DFT results

Q: What does HSE06 give for the (110) surface of La2AuP2O (C2/m) (11.9 Å film) (remark: doubtful: it includes the strain energy of another functional's geometry)?
A: The surface energy per unit area is 1.1 J m⁻².

Task: estimate the LDA result for the (110) surface of Ti5Mo3 (P4/mmm) (6.7 Å film) (remark: doubtful: it includes the strain energy of another functional's geometry).
Answer: surface energy per unit area 2.4 J m⁻²

Task: estimate the r2SCAN result for the (010) surface of Sc3InN4 (Pmmn) (11.3 Å film).
Answer: surface energy per unit area 1.2 J m⁻²

Q: What does LDA give for CaAg2TeSe4 (110) (Imma) (11.3 Å thin film) (remark: doubtful: it includes the strain energy of another functional's geometry)?
A: The surface energy per unit area is 0.4 J m⁻².